When Te_Br in orthorhombic Li₅NBr₂ (space group Immm) (sublattice concentration 1/8) is calculated with r²SCAN, the lattice constant a is 3.945 Å, the lattice parameter b is 6.003 Å, the lattice constant c is 11.70 Å, the ⟨dNN⟩ (dopant site, 6-fold coordination) is 2.777 Å and the ΔV_atom/V_atom is 0.892 %. We ran r²SCAN on Sn7Ge9 (space group P3m1) and found that its lattice constant a is 4.280 Å and its lattice constant c is 28.33 Å. When MgO is calculated with HSE06, the lattice constant a is 4.199 Å, the volumetric mass density is 3.616 g/cc, the average nearest-neighbour interatomic distance is 2.100 Å and the average distance between O and its 6 nearest neighbours is 2.100 Å. Measurements on it find a = 4.212 Å (fcc, 298 K) and a density of 3.58 g/cm³ (Irtran 5). We ran r²SCAN on tetragonal InAl₄PSb₄ (space group I4̄) and found that its lattice constant a is 9.634 Å, its lattice constant c is 6.104 Å, its volumetric mass density is 4.342 g/cc, its average nearest-neighbour interatomic distance is 2.554 Å and its minimum atomic pair distance r_min is 2.412 Å. We ran r²SCAN on Pd_Pt (next to 8 Fe and 4 Pt) in orthorhombic Fe₅Pt₃ (space group Cmmm) (sublattice concentration 1/12) and found that its lattice constant a is 7.374 Å, its lattice parameter b is 7.630 Å, its lattice constant c is 3.851 Å, its ⟨dNN⟩ (dopant site, 12-fold coordination) is 2.681 Å and its ΔV_atom/V_atom is -0.184 %. When Sb substituting for Pt in NbPt2 (space group Immm) (1 in 18) is calculated with r²SCAN, the lattice constant a is 2.819 Å, the lattice parameter b is 4.010 Å, the lattice constant c is 8.526 Å, the ⟨dNN⟩ (dopant site, 12-fold coordination) is 2.885 Å and the ΔV_atom/V_atom is 1.540 %. We ran r²SCAN on Br_Ge in half-Heusler TiPtGe (sublattice concentration 1/8) and found that its lattice constant a is 5.995 Å, its ⟨dNN⟩ (dopant site, 4-fold coordination) is 2.710 Å and its ΔV_atom/V_atom is 2.410 %. When La_Mo (12-fold site) in tetragonal Mo₃B₂ (space group P4/mbm) (sublattice concentration 1/18) is calculated with PBEsol, the lattice constant a is 6.054 Å, the lattice constant c is 3.151 Å, the ⟨dNN⟩ (dopant site, 12-fold coordination) is 2.724 Å and the ΔV_atom/V_atom is 3.205 %. We ran PBEsol on Ni_Ru in cubic BaRu₄Sb₁₂ (space group Im3̄) (sublattice concentration 1/8) and found that its lattice constant a is 9.287 Å, its ⟨dNN⟩ (dopant site, 6-fold coordination) is 2.600 Å and its ΔV_atom/V_atom is -0.583 %. We ran PBEsol on Mn_Fe in rhombohedral Zr₂VFe₃ (space group R3̄m) (sublattice concentration 1/12) and found that its lattice constant a is 5.045 Å, its lattice constant c is 11.49 Å, its ⟨dNN⟩ (dopant site, 12-fold coordination) is 2.681 Å and its ΔV_atom/V_atom is 0.511 %. We ran r²SCAN on monoclinic Tl₂Sn₂S₃ (space group C2/c) and found that its lattice constant a is 14.47 Å, its lattice parameter b is 8.123 Å and its lattice constant c is 7.111 Å. We ran r²SCAN on Cd substituting for In in LaAgInGa (space group F-43m) (25% Cd) (remark: doubtful: the k-mesh, or the interpolation on it, may be too coarse) and found that its lattice constant a is 7.164 Å, its ⟨dNN⟩ (dopant site, 8-fold coordination) is 3.092 Å and its ΔV_atom/V_atom is -0.980 %. When Al substituting for Sn (site 1 of 5) in Sn5Ge5Si6 (space group P1) (1 in 10) is calculated with r²SCAN, the lattice constant a is 4.059 Å, the lattice parameter b is 7.212 Å, the lattice constant c is 14.19 Å, the ⟨dNN⟩ (dopant site, 4-fold coordination) is 2.495 Å and the ΔV_atom/V_atom is -1.445 %. When orthorhombic Sn₂Bi₁₀Se₉O₁₂ (space group Amm2) (middle dopant–dopant configuration) is calculated with r²SCAN, the lattice constant a is 8.417 Å, the lattice parameter b is 11.81 Å, the lattice constant c is 13.03 Å and the shortest Sn–Sn distance is 4.209 Å. We ran r²SCAN on Si substituting for Al (site 1 of 2) in YScAlN3 (space group P3m1) (1 in 8) and found that its lattice constant a is 3.173 Å, its lattice constant c is 15.62 Å, its ⟨dNN⟩ (dopant site, 6-fold coordination) is 2.051 Å and its ΔV_atom/V_atom is -0.553 %. We ran r²SCAN on Ca substituting for Ba (site 3 of 3) in Ba4Ta2O9 (space group P63/m) (1 in 8) and found that its lattice constant a is 6.009 Å, its lattice constant c is 16.58 Å, its ⟨dNN⟩ (dopant site, 6-fold coordination) is 2.426 Å and its ΔV_atom/V_atom is -2.502 %. When rhombohedral Ga₅Al₃N₄P₄ (space group R3m) is calculated with r²SCAN, the lattice constant a is 3.509 Å and the lattice constant c is 69.54 Å. We ran r2SCAN+D3(BJ) on a vanadium-for-sulfur substitution in rhombohedral GaS (space group R3̄m) (doped with 7.14% vanadium) and found that its lattice constant a is 3.576 Å, its lattice constant c is 22.52 Å, its ⟨dNN⟩ (dopant site, 3-fold coordination) is 2.744 Å and its ΔV_atom/V_atom is -3.660 %. We ran r²SCAN on In3GaAl2As6 (space group Cm) and found that its lattice constant a is 13.80 Å, its lattice parameter b is 4.156 Å and its lattice constant c is 11.79 Å. We ran r²SCAN on trigonal LaNiIn (space group P31m) and found that its lattice constant a is 7.601 Å and its lattice constant c is 4.020 Å. We ran r²SCAN on Fe_Al (site 2 of 2) in rhombohedral Al₄Zr₂C₅ (space group R3̄m) (sublattice concentration 1/12) and found that its lattice constant a is 3.339 Å, its lattice constant c is 40.65 Å, its ⟨dNN⟩ (dopant site, 4-fold coordination) is 1.936 Å and its ΔV_atom/V_atom is -1.133 %. We ran r²SCAN on Fe_Ti in cubic Ti₃NbN₄ (space group Pm3̄m) (sublattice concentration 1/12) and found that its lattice constant a is 4.285 Å, its ⟨dNN⟩ (dopant site, 6-fold coordination) is 2.168 Å and its ΔV_atom/V_atom is -0.052 %. We ran PBEsol on orthorhombic Mg₄La₃Ag₄ (space group Immm) and found that its lattice constant a is 4.417 Å, its lattice parameter b is 8.040 Å, its lattice constant c is 14.96 Å, its volumetric mass density is 5.908 g/cc, its average nearest-neighbour interatomic distance is 2.915 Å and its average distance between La and its 13 nearest neighbours is 3.419 Å. We ran r²SCAN on orthorhombic TiRh₆Al₅ (space group Cmmm) and found that its lattice constant a is 4.230 Å, its lattice parameter b is 12.68 Å and its lattice constant c is 6.034 Å. When Sb_Sn (site 1 of 2) in trigonal ZrSnS₃Se (space group P3m1) (sublattice concentration 1/6) is calculated with r2SCAN+D3(BJ), the lattice constant a is 3.699 Å, the lattice constant c is 24.03 Å, the ⟨dNN⟩ (dopant site, 6-fold coordination) is 2.633 Å and the ΔV_atom/V_atom is 0.236 %. When Ge_Ga in orthorhombic Sc₂Pt₂Ga (space group Immm) (sublattice concentration 1/6) is calculated with r²SCAN, the lattice constant a is 4.247 Å, the lattice parameter b is 5.485 Å, the lattice constant c is 7.795 Å, the ⟨dNN⟩ (dopant site, 4-fold coordination) is 2.598 Å and the ΔV_atom/V_atom is -0.001 %. When Bi_Te in trigonal GaAlTeS (space group P3m1) (sublattice concentration 1/9) is calculated with r2SCAN+D3(BJ), the lattice constant a is 3.816 Å, the lattice constant c is 8.263 Å, the ⟨dNN⟩ (dopant site, 3-fold coordination) is 2.696 Å and the ΔV_atom/V_atom is 0.072 %. We ran r²SCAN on tetragonal CoPt₄Ni (space group P4/mmm) and found that its lattice constant a is 2.728 Å, its lattice constant c is 11.25 Å, its volumetric mass density is 17.82 g/cc, its average nearest-neighbour interatomic distance is 2.613 Å and its minimum atomic pair distance r_min is 2.596 Å. When N_S (site 3 of 4) in triclinic LiMoS₂ (space group P1̄) (sublattice concentration 1/24) is calculated with r²SCAN, the lattice constant a is 6.239 Å, the lattice parameter b is 6.669 Å, the lattice constant c is 6.777 Å, the ⟨dNN⟩ (dopant site, 6-fold coordination) is 2.380 Å and the ΔV_atom/V_atom is -0.556 %. We ran r²SCAN on Ga_Si (site 5 of 5) in monoclinic Si₅GeSn₄ (space group C2) (sublattice concentration 1/15) and found that its lattice constant a is 5.915 Å, its lattice parameter b is 29.85 Å, its lattice constant c is 4.189 Å, its ⟨dNN⟩ (dopant site, 4-fold coordination) is 2.546 Å and its ΔV_atom/V_atom is 0.361 %. We ran r²SCAN on rhombohedral Rb₅AgSb₂ (space group R3̄m) and found that its lattice constant a is 6.233 Å and its lattice constant c is 29.78 Å. When orthorhombic Y₂In₅Sn (space group Pbam) is calculated with r²SCAN, the lattice constant a is 6.637 Å, the lattice parameter b is 13.07 Å and the lattice constant c is 4.596 Å.